Simulation summary

formula, space group, system, theory, remark, result
WV3SeTe7, Pm, +1% biaxial strain in the (001) plane, r²SCAN+rVV10, -, atomic volume 24.5 Å^3/atom
ScTaO4, Cmmm, -1.2% biaxial strain in the (001) plane, DFT-PBE, without LO-TO splitting, ω_max(Γ) 814 cm-1